DFT results

compound  space group  case  functional  result
Hf₄S₇Se  R3m  -  PET-OMAD-S (machine-learned potential)  compression modulus 44 GPa
FeNiB2  Pmc21  -1.5% uniaxial strain along [100]  DFT (PBE)  maximum first-shell bond length around nickel 2.165 angstrom; mean transverse strain ε_trans 0.539 %
Ga₃PAs₂  I4̄m2  on the lattice of Al3PAs2  DFT (LDA)  calculated minimum direct band gap 0.763 eV
Zn₅S₄Te  R3m  -  DFT (PBEsol)  volume 20.8 Å^3/atom
B11 TiAg  -  -0.8% biaxial strain in the (110) plane  MACE-MPA-0 (machine-learned potential)  elastic strain energy 0.657 meV per atom; mean biaxial stress (tension positive) -0.779 GPa
Ruddlesden-Popper Ba₂PbO₄  I4/mmm  at 15 GPa  DFT (PBE)  lowest zone-center optical phonon frequency (negative if imaginary) 97.66 1/cm
CoPt₂PdSi₄  Pm  +2% biaxial strain in the (100) plane  DFT (PBE)  D(E) averaged from about 0.2 eV below to about 0.2 eV above EF 0.325 states/eV per atom; elastic strain energy 9.778 meV per atom; mean biaxial stress (tension positive) 5.415 GPa
MgCdF₄  Cmmm  +3% biaxial strain in the (010) plane  DFT (LDA)  volume 13.3 Å^3/atom
WCo₂  I4/mmm  -  DFT (PBEsol)  volume 11.9 Å^3/atom
Nb₂MoCN₂  P3m1  -  DFT (PBE)  D(E) averaged from about 0.2 eV below to about 0.2 eV above EF 0.235 states/eV per atom
InGa₂AlO₆  R3  -1.5% uniaxial strain along [0001]  HSE06@PBE  calculated bandgap energy 4.41 eV
AgF  Pm3̄m  +1% biaxial strain in the (001) plane  DFT (PBEsol)  lowest zone-center optical phonon frequency (negative if imaginary) 143.0 1/cm